r2SCANh run on NaLi₂AcP₂ (space group P-3m1) finished: calculated band gap = 1.63 eV
PBEsol run on C₅H₁₀N₂O₂ (space group C2/c) (remark: doubtful: it includes the strain energy of another functional's geometry) finished: energy of formation = -0.29 eV per atom
HSE06 run on HfRhPb (space group Pnma), using the HfRhGe cell parameters finished: calculated band gap = 0.00 eV
AM05 run on Y₂Co₄In₃ (space group P-3m1) (remark: doubtful: it includes the strain energy of another functional's geometry) finished: energy of formation = -0.08 eV per atom